compound & space group & method & result \\
\hline
ZrCo2RuB & P4/mmm & r2SCAN & principal component of the electric field gradient at the zirconium site 3.72 ×10²¹ V/m²; electric field gradient asymmetry η at the zirconium nucleus 0.00; absolute value of the nuclear quadrupole coupling constant of zirconium 15.8 MHz; highest NQR transition frequency for Zr 4.75 MHz; principal component of the electric field gradient at the cobalt site -4.34 ×10²¹ V/m²; electric field gradient asymmetry η at the cobalt nucleus 0.18 \\
Y2CoCuAl4 & Amm2 & r2SCAN & principal component of the electric field gradient at the cobalt site 3.43 ×10²¹ V/m²; electric field gradient asymmetry η at the cobalt nucleus 0.39; absolute value of the nuclear quadrupole coupling constant of cobalt 34.8 MHz; highest NQR transition frequency for Co 7.34 MHz; principal component of the electric field gradient at the copper site 3.27 ×10²¹ V/m²; electric field gradient asymmetry η at the copper nucleus 0.32 \\
ZrFeP & Pnma & r2SCAN & principal component of the electric field gradient at the phosphorus site 2.88 ×10²¹ V/m²; electric field gradient asymmetry η at the phosphorus nucleus 0.02 \\
RhCu6 & R-3m & r2SCAN & principal component of the electric field gradient at the rhodium site -1.86 ×10²¹ V/m²; electric field gradient asymmetry η at the rhodium nucleus 0.00 \\
ZrNb2Mo & P4/mmm & r2SCAN & principal component of the electric field gradient at the zirconium site -2.13 ×10²¹ V/m²; electric field gradient asymmetry η at the zirconium nucleus 0.00; absolute value of the nuclear quadrupole coupling constant of zirconium 9.06 MHz; highest NQR transition frequency for Zr 2.72 MHz; principal component of the electric field gradient at the niobium site 2.23 ×10²¹ V/m²; electric field gradient asymmetry η at the niobium nucleus 0.00 \\
PuBr2 & P-3m1 & r2SCAN+rVV10 & principal component of the electric field gradient at the bromine site 3.25 ×10²¹ V/m²; electric field gradient asymmetry η at the bromine nucleus 0.00; absolute value of the nuclear quadrupole coupling constant of bromine 24.2 MHz; highest NQR transition frequency for Br 12.1 MHz \\
Y2InAl2 & Cmmm & r2SCAN & principal component of the electric field gradient at the yttrium site -3.47 ×10²¹ V/m²; electric field gradient asymmetry η at the yttrium nucleus 0.11; principal component of the electric field gradient at the indium site -11.4 ×10²¹ V/m²; electric field gradient asymmetry η at the indium nucleus 0.58; absolute value of the nuclear quadrupole coupling constant of indium 213 MHz; highest NQR transition frequency for In 34.4 MHz \\
mangangordonite (MnAl2(PO4)2(OH)2·8H2O) & - & r2SCAN+U & principal component of the electric field gradient at the manganese site 1.72 ×10²¹ V/m²; electric field gradient asymmetry η at the manganese nucleus 0.76; absolute value of the nuclear quadrupole coupling constant of manganese 13.7 MHz; highest NQR transition frequency for Mn 3.78 MHz; principal component of the electric field gradient at the phosphorus site -0.89 ×10²¹ V/m²; electric field gradient asymmetry η at the phosphorus nucleus 0.60 \\